Calculated properties

When monoclinic SrHgBe2F8 (space group #12) is calculated with r²SCAN, the electron DOS mass m_de is 1.1 m₀, the N_c at 300 K is 3e+19 cm^-3, the energy separation to the next conduction band is 3.65 eV, the effective hole mass is 12 m₀, the hole DOS mass m_dh is 19 m₀ and the effective DOS N_v (T = 300 K) is 2e+21 cm^-3.
We ran r²SCAN on tetragonal TaNb2In (space group #123) and found that its mean Bader charge on tantalum atoms is 0.04 e, its mean Bader charge on niobium atoms is 0.34 e and its mean Bader charge on indium atoms is -0.72 e.
We ran r2SCAN+rVV10 on tetragonal BaAg2AlTe4 (space group #121) and found that its EFG V_zz (Ag) is 8.25 ×10²¹ V/m², its asymmetry parameter η of the Ag EFG tensor is 0.00, its EFG V_zz (Ba) is -1.29 ×10²¹ V/m², its asymmetry parameter η of the Ba EFG tensor is 0.00, its abs(C_Q) for Ba is 7.39 MHz and its highest NQR transition frequency for Ba is 3.69 MHz.
When Ca2YPt7P3 (space group I-4m2) is calculated with r²SCAN, the total DOS at the Fermi energy calculated with SOC is 0.32 per eV per atom and the E_coh (SOC) is 5.29 eV atom⁻¹.
When monoclinic TlMn2Se4 (space group #10) is calculated with r2SCAN+rVV10, the average volume per atom is 25.2 A^3/atom.
We ran r²SCAN on TiTaWAl (space group P4mm) and found that its total DOS at the Fermi energy calculated with SOC is 0.49 per eV per atom and its E_coh (SOC) is 6.08 eV atom⁻¹.
When tetragonal Tl4Zn3F10 (space group #139) is calculated with r²SCAN, the Tl 6s PDOS per atom integrated over occupied states is 1.9, the DOS-weighted average of E − E_VBM over occupied Tl 6s states is -2.02 eV, the Tl 6p PDOS per atom integrated over occupied states is 0.5, the DOS-weighted average of E − E_VBM over occupied Tl 6p states is -3.32 eV, the Zn 3d PDOS per atom integrated over occupied states is 10 and the DOS-weighted average of E − E_VBM over occupied Zn 3d states is -3.83 eV.
When monoclinic HgCr5Se8 (space group #12) is calculated with r²SCAN, the Hg 5d PDOS per atom integrated over occupied states is 10, the DOS-weighted average of E − E_F over occupied Hg 5d states is -5.03 eV, the Cr 3d PDOS per atom integrated over occupied states is 4.8, the DOS-weighted average of E − E_F over occupied Cr 3d states is -2.15 eV, the Se 4p PDOS per atom integrated over occupied states is 4.6 and the DOS-weighted average of E − E_F over occupied Se 4p states is -2.92 eV.